Within PET-MAD (a learned potential), the Cu Σ3(110) twist GB is found to have a grain boundary excess volume of 0.0962 Å.

a (10-12) grain boundary in Ru with S in hole 1 and O in hole 3 was studied in DFT-r2SCAN, where its grain boundary excess volume equals 1.21 Å and its specific GB resistivity γ equals 0.9553 fΩ m².